Simulation summary

KVSe2O8 (space group C2/m), on the lattice of KVS2O8 / DFT-PBEsol / magnetic moment: 0.17 μB per atom
AgAl2Co6 (space group Fmmm) / DFT-PBEsol / magnetic moment: 0.83 μB per atom
PuNi3-type Ni3Y / SCAN / magnetic moment: 0.17 μB per atom; vs experimental value: saturation moment per atom 0.04 μB
L21 Co2SnV / DFT (LDA) / magnetic moment: 0.55 μB per atom; vs experimental value: saturation moment per atom 0.302 μB (L2_1 Heusler)
C4H12CuN2O6 (space group C2/c) / vdW-DF-C09 / magnetic moment: 0.04 μB per atom
Co6NbTi5 (space group Cmmm), P = 2 GPa / DFT-r2SCAN / magnetic moment: 0.54 μB per atom
AuCu2Fe (space group R-3m), fixed FePd2Au cell / optPBE-vdW / magnetic moment: 0.73 μB per atom
MoTlCl6 (space group Fm-3m) / DFT (LDA) / magnetic moment: 0.12 μB per atom